Simulation summary

According to HSE06 ΔSCF on r²SCAN+rVV10 geometries, a Cl atom (bonded to Cl, and to O and Hf of the surface) of intact adsorbed Cl2 on bare monoclinic HfO2(001) (coverage 0.95 per nm²) (remark: its lab check passed, but had no case like this; the surface is metastable, as it has a lower form; partly dissociated, with a bond stretched by over 18%; at best metastable, as a reacted form is lower; a bond of the surface opens; less sure, as electrons probably drifted into a level that the hole pulls down) has a Cl 2p3/2 BE (vs. E_vac of the adsorbate-free surface, one-point calibration to experiment) of 206.83 eV.